DFT results

r2SCAN run on Ho2Cu(SO4)2(TeO3)2 [#2] finished: largest phonon frequency in the Brillouin zone = 1247 cm-1, frequency of the highest longitudinal optical (LO) mode at the Γ point = 1247 cm-1, mean phonon frequency = 425 cm-1, TD derived from the average phonon frequency = 816 K, largest gap in the vibrational density of states (VDOS) = 215 cm-1, zero-point energy = 79.1 meV atom⁻¹